## SrCd2Ge2 [I4/mmm], Al substituting for Ge, 1 in 10
DFT-r2SCAN results
lattice constant a: 4.565 Å
lattice constant c: 11.46 Å
mean distance from the doped site to its 5 nearest neighbours: 2.692 Å
change in volume per atom: -0.168 %

## HfSn3S2Se6 [Pm], Te substituting for S (next to 3 Sn), 1 in 8
rVV10 results
substitution energy: 0.7 eV